First-principles data

compound	system	functional	remark	result
In-Ga-Zn oxide (amorphous, 1:1:2 metal atomic ratio)	O atom (bonded to 1 In and 2 Ga; 3.55 Å from the defect) at interstitial H (charge -1; as a hydroxyl; nearest metals Zn at 2.4 Å, Zn at 2.5 Å, Zn at 2.5 Å, Ga at 2.5 Å and Zn at 2.9 Å)	HSE06 on r2SCAN geometries	such values missed their lab check; a learned potential made the glass; it may ionize in a larger cell; metals trap two of the electrons, and in HSE06 such forms are almost never as stable as charge +1	¹⁷O quadrupolar coupling constant C_Q 5.54 MHz
amorphous In-Ga-Zn oxide (In:Ga:Zn = 3:2:1)	O atom (bonded to 2 In and 1 Ga; 3.97 Å from the defect) at interstitial H (charge -1; as a hydroxyl; nearest metals In at 2.6 Å, Zn at 2.6 Å, In at 2.7 Å, Ga at 2.8 Å and Ga at 3.0 Å)	DFT-r2SCAN	such values missed their lab check; a learned potential made the glass; it may ionize in a larger cell; metals trap two of the electrons, and in HSE06 such forms are almost never as stable as charge +1	¹⁷O quadrupolar coupling constant C_Q 4.13 MHz; electric field gradient asymmetry parameter 0.52
In-Ga-Zn oxide (amorphous, 2:3:1 metal atomic ratio)	O atom (bonded to 1 In and 2 Zn; 3.30 Å from the defect) at an O vacancy (charge 0; the missing O was bonded to 1 In, 1 Ga and 2 Zn; nearest metals Ga at 1.3 Å, Zn at 1.8 Å, Zn at 1.9 Å, In at 2.4 Å and In at 3.3 Å)	DFT-r2SCAN	such values missed their lab check; a learned potential made the glass	¹⁷O quadrupolar coupling constant C_Q 4.31 MHz; electric field gradient asymmetry parameter 0.63
amorphous gallium-zinc oxide (1:5 Ga:Zn)	O atom (bonded to 1 Ga and 2 Zn at 1.84 to 1.94 Å), pristine, quenched model 3	LAK on r2SCAN geometries	such values missed their lab check; a learned potential made the glass; the sign means little, as η is near 1	¹⁷O quadrupolar coupling constant C_Q -4.10 MHz
amorphous In-Ga-Zn oxide (In:Ga:Zn = 1:3:2)	O atom (bonded to 1 Ga and 2 Zn at 1.85 to 1.95 Å), defect-free, quenched sample 8	r2SCAN with semicore states	such values missed their lab check; a learned potential made the glass	¹⁷O quadrupolar coupling constant C_Q 4.49 MHz
In-Ga-Zn oxide (amorphous, 2:1:2 metal atomic ratio)	O atom (neighbours Zn at 1.86 Å (which has 4 O), Zn at 1.92 Å (4 O), In at 1.99 Å (4 O); 2.61 Å from the defect) at interstitial H (charge -1; as H on metal; nearest metals Zn at 1.7 Å, Zn at 1.8 Å, In at 3.0 Å, Ga at 3.0 Å and In at 3.2 Å)	HSE06 on r2SCAN geometries	such values missed their lab check; a learned potential made the glass; usually not the lowest form at this charge	¹⁷O quadrupolar coupling constant C_Q 6.09 MHz; electric field gradient asymmetry parameter 0.55
amorphous indium-gallium oxide (2:1 In:Ga)	O atom (bonded to 3 In and 1 Ga at 1.85 to 2.40 Å), pristine, quenched model 6	LAK on r2SCAN geometries	such values missed their lab check; a learned potential made the glass	¹⁷O quadrupolar coupling constant C_Q 2.09 MHz
amorphous gallium-zinc oxide (2:1 Ga:Zn)	O atom (bonded to 2 Ga and 2 Zn at 1.89 to 2.05 Å), pristine, quenched model 8	r2SCAN with semicore states	such values missed their lab check; a learned potential made the glass	¹⁷O quadrupolar coupling constant C_Q -2.84 MHz